DFT results

compound & space group & system & method & result \\
\hline
Ni2VAl & Fm-3m & neutral Ni vacancy, Ni-rich & GGA-PBEsol & defect formation enthalpy ΔHf 1.4 eV \\
YFe & R3̄m, #166 & - & r2SCAN+rVV10 & E_form 0.2 eV atom⁻¹ \\
Ca23PdSn4O32 & Cmmm & - & r2SCANh & ρ 3.92 g/cm3; decomposition energy ΔEd (compound minus competing phases) 32 meV atom⁻¹ \\
Y₂Rh₂Al & Immm, #71 & - & r²SCAN & volumetric elastic modulus 112 GPa; elastic shear modulus 34 GPa; Young's modulus 93 GPa \\